DFT results

PBEsol on r²SCAN+rVV10 geometries predicts that the short-circuited Pd/PbZr0.5Ti0.5O3/Pd heterostructure (tetragonal P4mm film, all layers (001)-oriented) (16 cation planes thick, ending in (Zr,Ti)O2 below and PbO above, ordered alloy, fcc Pd strained to fit the film, single domain, polarized toward the top interface) (remark: not checked against measurements; sensitive to the k-mesh; sensitive to spin) has an out-of-plane electric field in the film (negative if it opposes the polarization) of 0.8 MV/cm. PBEsol on r²SCAN+rVV10 geometries gives ferroelectric orthorhombic (Pca2_1) Hf0.5Zr0.5O2(111) sandwiched between short-circuited Rh(111) electrodes (6 cation planes thick, ordered alloy, fcc Rh strained to fit the film, abrupt single-domain model, polarization counted from cubic fluorite, with 1/2 O removed and 1/2 N added for each outermost cation at its top interface, polarized away from the top interface) (remark: not checked against measurements) an out-of-plane electric field in the film (negative if it opposes the polarization) of 1.9 MV/cm. LDA on r²SCAN+rVV10 geometries predicts that a shorted FeCAP made of (001)-oriented Pca21 Hf0.5Zr0.5O2 and (111)-oriented, titanium-terminated TiN electrodes (film: 8 cation layers of ordered alloy, electrodes: rock-salt TiN strained to film, model: abrupt and single-domain, P reference: cubic fluorite, top interface: 1/2 O added per outermost cation, P direction: away from top) (remark: not checked against measurements; the film became distorted at an interface) has an out-of-plane electric field in the film (negative if it opposes the polarization) of -2.0 MV/cm. LDA on r²SCAN+rVV10 geometries predicts that a capacitor at V = 0 (film: wurtzite Al0.67Sc0.33N (0001), both electrodes: TiN (111) with Ti termination) (8 cation planes thick, ordered alloy with zigzag chains of the rarer cation, rock-salt TiN strained to fit the film, single domain, with Mg in place of all the outermost cations at its top interface, polarized toward the top interface) (remark: not checked against measurements; the electrode is strained by up to 5.6%; an interface reacted) has an out-of-plane electric field in the film (negative if it opposes the polarization) of 2.9 MV/cm. RPBE on r²SCAN+rVV10 geometries gives a shorted FeCAP made of (001)-oriented Pca21 Hf0.5Zr0.5O2 and (100)-oriented, oxygen-terminated IrO2 electrodes (8 cation planes thick, ordered alloy, rutile IrO2 strained to fit the film, abrupt single-domain model, polarization counted from cubic fluorite, with 1/2 N added for each outermost cation at its top interface, polarized away from the top interface) (remark: not checked against measurements; an electrode reconstructed) an out-of-plane electric field in the film (negative if it opposes the polarization) of -7.2 MV/cm. PBEsol in Quantum ESPRESSO on r²SCAN+rVV10 geometries predicts that FE BaTiO3 (tetragonal, P4mm, (001) orientation) between the Rh-terminated faces of two RhAl(001) electrodes shorted together (monodomain ferroelectric of 17 cation planes with TiO2 terminations, CsCl-type RhAl epitaxially strained to it, atomically sharp interfaces) (remark: not checked against measurements; the electrode is strained by up to 5.7%; carriers spilled into the film in r2SCAN+rVV10, so barriers and fields reflect a pinned band edge, not the interface) has an out-of-plane electric field in the film (negative if it opposes the polarization) of -1.4 MV/cm. RPBE on r²SCAN+rVV10 geometries gives a shorted capacitor of polar (Pca21) Hf0.5Zr0.5O2 (001) between W(110) electrodes (8 cation planes thick, ordered alloy, bcc W strained to fit the film, abrupt single-domain model, polarization counted from cubic fluorite, with Y in place of all the outermost cations and 1/2 O removed for each outermost cation at its top interface, polarized away from the top interface) (remark: not checked against measurements) an out-of-plane electric field in the film (negative if it opposes the polarization) of -3.2 MV/cm. PBEsol on r²SCAN+rVV10 geometries gives a shorted capacitor of polar (Pca21) Hf0.5Zr0.5O2 (001) between CoSi2(110) electrodes (8 cation planes thick, ordered alloy, fluorite-type CoSi2 strained to fit the film, abrupt single-domain model, polarization counted from cubic fluorite) (remark: not checked against measurements) an out-of-plane electric field in the film (negative if it opposes the polarization) of 2.3 MV/cm. r²SCAN+rVV10 gives a short-circuited Ru(0001)/Hf0.5Zr0.5O2(111)/Ru(0001) capacitor with a polar Pca2_1 film (thickness 6 cation planes, ordered alloy, hcp Ru electrodes strained onto the film, abrupt single-domain, P with respect to cubic fluorite, top interface with its first electrode layer replaced by Mo, P directed toward the top) (remark: not checked against measurements) an out-of-plane electric field in the film (negative if it opposes the polarization) of -3.2 MV/cm. TASK on r²SCAN+rVV10 geometries predicts that a shorted capacitor of tetragonal (P4mm) PbTiO3 (001) between Pt(001) electrodes (17 cation planes thick, ending in PbO, fcc Pt strained to fit the film, abrupt single-domain model, with Ba in place of all the outermost cations at its top interface, polarized toward the top interface) (remark: not checked against measurements; carriers spilled into the film in r2SCAN+rVV10, so barriers and fields reflect a pinned band edge, not the interface) has an out-of-plane electric field in the film (negative if it opposes the polarization) of -4.4 MV/cm. PBEsol on r²SCAN+rVV10 geometries gives a short-circuited Mo(110)/Hf0.5Zr0.5O2(001)/Mo(110) capacitor with a polar Pca2_1 film (8 cation planes thick, ordered alloy, bcc Mo strained to the film, abrupt single-domain model, polarization referenced to cubic fluorite, at the top interface all outermost cations replaced by V and 1/2 O added per outermost cation, P pointing away from the top interface) (remark: not checked against measurements; sensitive to spin) an out-of-plane electric field in the film (negative if it opposes the polarization) of -3.9 MV/cm.